Simulation summary

* LaZrN2 (space group R-3m), C substituting for N, 1 in 14: r2SCAN+rVV10 ΔE$_{sub}$ 2.7 eV